{"formula": "amorphous Si3N4, surface groups: 4.3 NH2/nm² + 4.3 NH/nm²", "case": "MoOF4 adsorbed on a full inhibitor layer of acetylacetone (enol) (bound by Hacac + NH2* → C5H7O2* + NH3; 3.4 per nm²), less one molecule per cell,, 1.16 nm² cell", "xc": "transition-state theory on optB88-vdW//r2SCAN+rVV10", "remark": "not checked against measurements; one patch of a glass that a learned potential made; the slab has a lower form; with estimated vibrations", "Arrhenius E_a for molecular desorption at 400 °C [eV]": 1.24, "log10 of the rate constant for non-dissociative desorption in s⁻¹ at 250 °C": 5.5, "log10 of the rate constant for non-dissociative desorption in s⁻¹ at 400 °C": 8.2, "log10 of the rate constant for non-dissociative desorption in s⁻¹ at 550 °C": 9.9}
{"formula": "Si–Si bond rupture in aqueous medium with OH⁻ as the etching species (silicon represented by the cluster Si(SiH3)2(OH)–SiH3)", "case": "3 further explicit waters, etchant at 1 mol/L, associative path", "xc": "r2SCAN-D4/SMD//B3LYP-D4", "remark": "this method missed its lab check", "Gibbs energy of activation at 25 °C taken as the largest increase from the reactants or any preceding minimum [kJ mol⁻¹]": 54.0, "per-bond log10 TST rate (rate in s⁻¹) for 1 M etchant at T = 25 °C": 3.3}
{"formula": "pristine tungsten (110) substrate", "case": "Cl atom (in ClSi; bonded to Si) of reacted SiCl4 (split into ClSi (on W) and 3 × Cl (on W)), coverage 0.88 per nm²", "xc": "RPBE ΔSCF on r2SCAN+rVV10 geometries", "remark": "not checked against measurements; other products may be lower", "Cl 2p3/2 core-level shift (CLS) from Cl bound to Si in gas-phase SiCl4 after conversion to the vacuum scale by adding the adsorbate-free surface's work function [eV]": -2.76}
{"formula": "gas-phase electron-impact reaction e + Ni(O2CH) → Ni + O2CH⁺ + 2e with rearrangement of the cation", "xc": "PBE0-D3(BJ)//ωB97X-D3(BJ)", "remark": "not checked against measurements", "thermochemical threshold at 0 K [eV]": 11.51}